We ran DD-PBE0 on I substituting for Br in Li2TlSbBr6 [R-3] (1 in 18) and found that its calculated largest energy gap near the Fermi level is 3.713 eV and its calculated HOMO-LUMO energy gap ΔEHL is 3.713 eV.
When a neutral Nb interstitial in AsNbO4 [P-1] (36-atom cell) is calculated with DD-r²SCANH (remark: doubtful), the calculated largest energy gap near the Fermi level is 2.344 eV.
We ran HISS+SOC on the point defect Sn(Ge) (3-fold site) in GeC [P-6m2] (substitution level 1/16) and found that its calculated largest energy gap near the Fermi level is 1.520 eV and its calculated HOMO-LUMO energy gap ΔEHL is 1.520 eV.
When the point defect Ru(Ge) in Zr3GeO8 [I-42m] (substitution level 1/4) is calculated with DFT (r2SCAN), the calculated largest energy gap near the Fermi level is 1.656 eV and the calculated HOMO-LUMO energy gap ΔEHL is 1.656 eV.